First-principles data

Within r²SCAN-D4/SMD//B3LYP-D4 with 12 explicit outer waters, NH2OH binding to [Ir(H2O)6]³⁺ in water (giving [Ir(NH2OH)(H2O)5]³⁺ + H2O) (ligand, in any protonation state: hydroxylamine) (remark: the same calculation in ωB97M-V/SMD missed its lab check; the method's mean absolute error on like measurements is 1.9 log units) is found to have a log10 of the complex formation constant at 25 °C of 11.8.
Within ωB97X-D3(BJ), gaseous Ir(MeCp)(CO) (name: carbonyl(methylcyclopentadienyl)iridium) (remark: a ground state's spin is unsure) is found to have a shortest centre–ligand Ir–C bond distance of 1.864 Å, a center-to-ligand d_max(Ir–C) of 2.267 Å and a C-Ir-MeCp angle of 140 degrees.
Within r2SCAN, cobalt at the gallium position (Co_{Ga}) in α-gallium mononitride (lowest-energy structure taken separately for each charge) (remark: not checked against measurements) is found to have a V_rel (q = -1, EF = VBM) of 1.4 Å³, an Ω_rel for q = -1 with EF at the conduction-band minimum of -4.3 Å³, a gradient of formation energy against tensile biaxial strain, (001) plane, charge -1, p-type limit (EF at VBM) of 3 meV/% and a dE_f/dε (uniaxial stress ∥ [100], tensile ε > 0, q = -1, EF = E_VBM) of 1 meV/%.
Within scalar-relativistic r²SCAN, an isolated neutral P–Cr atom pair (lowest-energy state found, μ > 0 for Cr(δ+) polarity) is found to have a dipole moment with the atoms 1.8 Å apart of 3.24 D and a dipole moment with the atoms 2 Å apart of 3.73 D.
The vacancy-magnesium pair (V_{O}–Mg_{Zr}) in monoclinic zirconium(IV) oxide [P21/c] (lowest-energy structure taken separately for each charge) was studied in HSE06 (remark: not checked against measurements), where its minimum principal component of the elastic dipole tensor for q = 0 (positive = expansive) equals -7.5 eV, its intermediate eigenvalue of the elastic dipole tensor in charge state 0 (positive for lattice expansion) equals -2.5 eV and its maximum eigenvalue of the elastic dipole tensor Pij for q = 0 (positive = expansive) equals 0.7 eV.
InTaS2 [P-6m2] (r2SCAN structure) was studied in r²SCAN + spin-orbit coupling + Boltzmann transport with a constant mean free path (remark: not checked against measurements), where its relative resistivity change in a transverse magnetic field (orbital effect, averaged over three axes, B times mean free path of 100 T nm) equals 1.1 %, its relative resistivity change in a transverse magnetic field (orbital effect, averaged over three axes, B times mean free path of 1000 T nm) equals 33 %, its three-axis-averaged longitudinal orbital magnetoresistance at Bλ = 100 T·nm equals 0.29 % and its three-axis-averaged longitudinal orbital magnetoresistance at Bλ = 1000 T·nm equals 6.0 %.
Within transition-state theory on optB88-vdW//r²SCAN+rVV10 (no better than guessing on published processes), the initial uptake of tricarbonyl(cycloheptatriene)molybdenum after the inhibitor aniline (100 Pa; a layer with a one-molecule gap in each cell wherever it stays) on bare Mo(110) versus amorphous Si3N4 with 4.3 NH2 and 4.3 NH per nm² (at 10 Pa precursor) (remark: r2SCAN+rVV10 missed its lab check on sticking probabilities; first steps on ideal surfaces, not a film's selectivity; one patch of a glass that a learned potential made; the slab has a lower form; this approach missed its lab check on selectivity; uptake on Mo(110) may be too high) is found to have a log10 of the Mo(110)/Si3N4 uptake rate ratio at 150 °C of 12.3, a log10 of the Mo(110)/Si3N4 uptake rate ratio at 250 °C of 11.0 and a log10 of the Mo(110)/Si3N4 uptake rate ratio at 350 °C of 10.1.
Within r²SCAN with semicore states, an O atom (bonded to 2 In and 2 Ga at 1.82 to 2.59 Å) in amorphous In-Ga-Zn oxide (In:Ga:Zn = 2:2:1) (defect-free, quenched sample 8) (remark: such values missed their lab check; a learned potential made the glass) is found to have a ¹⁷O quadrupolar coupling constant C_Q of 3.41 MHz.
Within r²SCAN+rVV10//rev-vdW-DF2, TaBr2 on Si-terminated TaSi2(10-12) (remark: the same calculation in rev-vdW-DF2 missed its lab check) is found to have an E_form (ref. Ta(s), HBr(g), H2(g)) of -3.36 eV.
gaseous Rh(C2H4)2 (name: bis(ethylene)rhodium) was studied in ωB97X-D3(BJ), where its zero-point energy equals 2.910 eV.
a free-standing (001) slab of polar orthorhombic (Pca21) HfO2 with 8 cation layers (polarization along c, per 26 Å² cell: 2 H2O on each side, 1 H⁺ removed from the positive side and added to the negative side) was studied in HSE06 on r²SCAN+rVV10 geometries (remark: this method missed its lab check; sensitive to the arrangement of H; the k-mesh can miss a band edge), where its bulk-referenced ionization potential of the positively polarized surface equals 6.97 eV and its ionisation potential from the bulk valence band maximum at the negatively polarised face equals 5.88 eV.
Within r²SCAN+rVV10, a free-standing (111) slab of polar orthorhombic (Pca21) Hf0.5Zr0.5O2 with 5 cation layers (polar along c, Hf and Zr ordered in alternate layers, after adsorption of 4 H2O on each face of the 45 Å² cell) (remark: not checked against measurements) is found to have a cation layer 1–2 spacing (numbering from the +P face) of 2.974 Å, a cation layer 2–3 spacing (numbering from the +P face) of 2.969 Å, a cation layer 3–4 spacing (numbering from the +P face) of 2.966 Å and a cation layer 4–5 spacing (numbering from the +P face) of 2.960 Å.
A Zn atom (bonded to 5 O at 1.99 to 2.24 Å) in amorphous indium gallium zinc oxide with an atomic ratio of In:Ga:Zn = 1:1:2 (quenched sample no. 6, free of defects) was studied in r²SCAN with semicore states (remark: such values missed their lab check; a learned potential made the glass), where its QCC C_Q for Zn-67 equals -18.9 MHz.
Within r²SCAN+rVV10, the reaction SiHCl3(g) → SiHCl2* + Cl* (dissociative adsorption) at two bonded surface atoms (bare Ge and bare Ge) on otherwise H-terminated Si(110) (1.25 nm² slab cell) (remark: this method missed its lab check on barriers) is found to have an activation energy from the adsorbed state of 0.42 eV, an ETS relative to separated reactants of 0.05 eV, an activation energy of the reverse reaction of 1.67 eV and a maximum uphill energy along the reaction pathway, from any state to any later one of 0.42 eV.
The chromium-carbon pair (Cr_{i}–C_{Si}) in diamond cubic elemental silicon (lowest-energy structure taken separately for each charge) was studied in HSE06, where its change in defect formation energy at -1.5% volumetric strain under hydrostatic deformation, charge state 0 equals -73 meV, its change in defect formation energy at +1.5% volumetric strain under hydrostatic deformation, charge state 0 equals 67 meV, its E_f(ε) − E_f(0) for charge state q = 0, biaxial strain ε = -2% in the (001) plane, most favorable orientation equals -153 meV, its E_f(ε) − E_f(0) for charge state q = 0, biaxial strain ε = +2% in the (001) plane, most favorable orientation equals 82 meV, its formation energy at -1% strain under [110] uniaxial stress relative to the unstrained crystal, charge state 0, energetically most favourable orientation equals -105 meV and its formation energy at +1% strain under [110] uniaxial stress relative to the unstrained crystal, charge state 0, energetically most favourable orientation equals -56 meV.
An O atom (bonded to 2 In and 2 Ga; 3.30 Å from the defect) at an O vacancy holding one H (charge +1; as H on metal; the missing O was bonded to 1 In, 1 Ga and 2 Zn; nearest metals Ga at 2.0 Å, Zn at 2.2 Å, Zn at 2.4 Å, In at 3.0 Å and Ga at 3.1 Å) in InGaZnO4 in the amorphous phase was studied in HSE06 on r²SCAN geometries (remark: such values missed their lab check; a learned potential made the glass; the sign means little, as η is near 1), where its ¹⁷O quadrupolar coupling constant C_Q equals 3.24 MHz.
oxygen vacancy in Pt(111)/amorphous SiO2/Pt(111) capacitor stack (mixed Pt/Si site (2 Pt, 1 Si), 1.7 Å from the electrode's outermost plane at interface 2, 9.9×10¹³ cm⁻²) was studied in HSE06 (remark: one site in one model; includes a wider rearrangement of the stack; run without spin; not checked against measurements), where its E_form (EF = electrode Fermi level, μ referenced to molecular O2) equals 2.08 eV, its O scavenging energy with the electrode interior taking up this site's O interstitially (negative = energy gain) equals 2.76 eV and its energy to move O from this site to the nearer interface (negative if favorable) equals 0.95 eV.
The reaction Si-H + NH3 → Si-NH2 + H2 of one molecule with one Si-H bond in hydrogenated amorphous silicon carbonitride (SiCN:H) with 39% H (modelled as Si36N22C28H54) (at one 1.49 Å bond picked as typical, with the attacked Si bonded to 1 H and 3 C, and the leaving H to 1 Si, at the transition state) was studied in r²SCAN+rVV10 (remark: the glass is a bond-switching model), where its Bader effective charge of the Si being attacked equals 2.78 e, its net atomic charge of the leaving H from Bader analysis equals -0.57 e, its QTAIM charge of the molecule's N atom equals -1.48 e and its q_Bader(transferred H) equals 0.44 e.
The etch step *InF4 + *O + HF(g) + HF(g) → *InF4-F + *O-H + HF(g) (HF splitting its H-F bond over InF4 and O, with a second HF as the proton's relay) on fluorinated bixbyite In2O3(111) with 10.1 F/nm² (lateral cell area of 1.78 nm²) was studied in r²SCAN+rVV10 (remark: not checked against measurements; a barrierless path may exist; a higher saddle may lie on the way; other bonds change too; the saddle covers only a later part of the step; the saddle may be that of another motion; the surface has many forms, and lower ones may exist), where its activation energy from the adsorbed state equals 0.65 eV and its overall barrier including desorption (largest rise from any state to a later one) equals 1.25 eV.
Within r2SCAN, nickel monosilicide (NiSi) [Pnma] (MnP-type phase, lattice parameters b < a < c, strained equibiaxially in tension parallel to (100), stress-free along the normal) (remark: not well converged with the k-mesh, so an early peak may not be real) is found to have a mean in-plane Cauchy stress at a biaxial strain of 0.8% of 2.28 GPa, a mean in-plane Cauchy stress at a biaxial strain of 2% of 5.09 GPa, a mean in-plane Cauchy stress at a biaxial strain of 4% of 9.43 GPa, a mean in-plane Cauchy stress at a biaxial strain of 5% of 11.5 GPa, a mean in-plane Cauchy stress at a biaxial strain of 6% of 12.4 GPa and a mean in-plane Cauchy stress at a biaxial strain of 6.7% of 12.9 GPa.
MoO2Cl* dissociation to MoOCl* and O* on Mo/Si-terminated t-MoSi2(110) was studied in rev-vdW-DF2 (remark: this method puts whole depositions too far uphill), where its ΔE_rxn (species adsorbed separately) equals -0.33 eV.
wurtzite GaN with 25% Sc on the cation sublattice (zero external stress, random alloy modelled by one Ga36Sc12N48 SQS, no domain walls) was studied in r2SCAN (remark: not checked against measurements), where its 33 component of the piezoelectric stress tensor e equals 1.43 C/m2, its 31 component of the piezoelectric stress tensor e equals -0.49 C/m2, its 15 component of the piezoelectric stress tensor e equals -0.25 C/m2 and its piezoelectric stress constant e31,f of a clamped thin film equals -1.11 C/m2.
single Bi atom on free-standing monolayer 1H-WS2 with a V_WS3 vacancy complex (one W and three neighbouring S, cut from the upper face) (at the site where it settles coming from above) was studied in r²SCAN+rVV10, where its Bader partial charge of bismuth equals 0.39 e, its μ_Bi (Hirshfeld) equals 0.04 Bohr magnetons, its M_tot equals 1 Bohr magnetons and its distance of closest approach between Bi and W atoms equals 2.84 Å.
Within PBE0-D3(BJ), gaseous YCp2(NiPr2) is found to have a μ of 0.36 D, an E_HOMO of -5.10 eV, a calculated E_gap (HOMO-LUMO) of 4.24 eV, a zero-point energy (ZPE) of 945.8 kJ mol⁻¹, an entropy at 298 K and standard pressure of 606 J/(mol K) and a harmonic IR peak position of the most intense band of 791 cm-1.